formula & space group & method & result \\
\hline
La3MgO & Pm-3m & r²SCAN, with independent particles & imaginary refractive index k of the film at 193 nm 1.36; real part of the film's complex refractive index at 193 nm 1.10; thickness giving an optical density (OD) of 3 at a wavelength of 193 nm 82 nm \\
IrRu$_3$ & P6$_3$/mmc, no. 194 & r²SCAN, with independent particles & imaginary refractive index k of the film at 193 nm 2.68; real part of the film's complex refractive index at 193 nm 0.71; thickness giving an optical density (OD) of 3 at a wavelength of 193 nm 42 nm \\
BiRhBa & Pnma, no. 62 & r²SCAN, with independent particles & imaginary refractive index k of the film at 193 nm 2.03; real part of the film's complex refractive index at 193 nm 1.50; thickness giving an optical density (OD) of 3 at a wavelength of 193 nm 54 nm \\
FeNa$_2$F$_5$ & C2/c, no. 15 & r²SCAN+U with the gap of HSE06, with independent particles & imaginary refractive index k of the film at 193 nm 0.42; real part of the film's complex refractive index at 193 nm 1.75 \\